Calculated properties

α-cristobalite SiO2(101) with 4.9 single silanols per nm², band of the rock of CH3 bonded to Si (the highest in wavenumber of 3 such; 3 modes per cell) at the reacting site before the step O-SiMe3* + SiH2(NEt2)2 → O-SiH2(NEt2)* + SiMe3(NEt2) (earlier: SiMe3(NMe2) binds at O-H and loses NMe2 as HNMe2), 1.6 nm² cell by r²SCAN+rVV10 (remark: not checked against measurements) => infrared intensity (per cell, field normal to the surface) 36 km/mol